First-principles data

N dangling bond (backed by two Si) near the interface of Si3N4 on GaN(1-100), d_int = 3.4 Å (in a-Si3N4, from interface #2) by DFT-HSE06 (remark: one site in one model; shallow levels aren't counted) => equilibrium charge state with EF = E_VBM of GaN 1 e, thermodynamically stable charge state at EF = E_CBM in GaN -1 e
V_O defect in the interface region of SiO2 on GaN(1-100), 5.4 Å from interface 1 in a-SiO2, coordinated by 2 Si by TASK (remark: one site in one model; shallow levels aren't counted) => equilibrium charge state with EF = E_VBM of GaN 2 e, thermodynamically stable charge state at EF = E_CBM in GaN 0.00 e
V_GaH_2 complex near the Al2O3/GaN(0001) interface, depth 3.4 Å in the GaN, Ga-polar (0001) face against Al2O3, interface 1 by TASK (remark: one site in one model; shallow levels aren't counted; includes a wider rearrangement of the stack) => equilibrium charge state with EF = E_VBM of GaN 5 e, thermodynamically stable charge state at EF = E_CBM in GaN -1 e
interstitial H near the interface of pseudomorphic Al0.5Ga0.5N on GaN(0001), 5.1 Å into the GaN from interface 2, the N face, (000-1), of GaN against Al0.5Ga0.5N, bonded to 1 N at charge +1, bonded to 3 Ga at charge -1 by HISS (remark: one site in one model; shallow levels aren't counted; its depth differs with its charge) => equilibrium charge state with EF = E_VBM of GaN 1 e, thermodynamically stable charge state at EF = E_CBM in GaN -1 e